rev-vdW-DF2 run on the reaction HfCl* → Hf* + Cl* on Hf/N-terminated HfN(100) finished: Hf-Cl bond length in the transition state (breaking bond) = 3.58 Å, magnitude of the imaginary vibrational wavenumber at the saddle point, slab kept rigid = 44 cm^-1, total net Bader charge of the adsorbed species in the TS geometry = -0.42 e, zero-point vibrational energy correction to the forward reaction barrier = -0.01 eV